| Compound | Case | Method | Remark | 1-standard-deviation spread of the Ga 2p XPS chemical shift over the 12 sites at which that atom is gallium [eV] | 1-standard-deviation spread of the In 3d XPS chemical shift over the 8 sites at which that atom is indium [eV] | 1-standard-deviation spread of the Zn 2p XPS chemical shift over the 12 sites at which that atom is zinc [eV] |
|---|---|---|---|---|---|---|
| amorphous InGaZnO4 (cooled at 270 K/ps) | metal atom (of those within 4 Å) whose 1s level changes most at interstitial H (charge +1) | LAK ΔSCF on r²SCAN geometries | not checked against measurements; a learned potential made the glass; some sites include a lasting rearrangement of the glass | 0.22 | 0.25 | 0.31 |